DFT results

Q: What does r2SCAN+rVV10 give for the short-circuited TiN(111)/Pca2_1-Hf₀.₅Zr₀.₅O₂(001)/TiN(111) heterostructure with each electrode terminated by its Ti plane (8 cation planes thick, ordered alloy, rock-salt TiN strained to fit the film, abrupt single-domain model, polarization counted from cubic fluorite, with V in place of all the outermost cations and 1/2 O added for each outermost cation at its top interface, polarized toward the top interface) (remark: not checked against measurements)?
A: The P⊥(mid-film)/P⊥(bulk) is 114 %.